formula, case, functional, remark, net s spin on the atom (in its PAW sphere) [electrons], net p spin on the atom (in its PAW sphere) [electrons]
"InGaZnO4 (amorphous, quench rate = 3 K/ps)", "O atom (neighbours Zn at 1.99 Å (which has 4 O), In at 2.17 Å (6 O), In at 2.25 Å (6 O), In at 2.27 Å (6 O); 2.47 Å from the defect) at interstitial H (charge 0; as H on metal; nearest metals Zn at 1.8 Å, Zn at 1.9 Å, In at 2.5 Å, Ga at 2.8 Å and Zn at 3.4 Å)", r²SCAN, a learned potential made the glass; the structure isn't a minimum in HSE06; this form is never the stable one in HSE06, 0.003, 0.069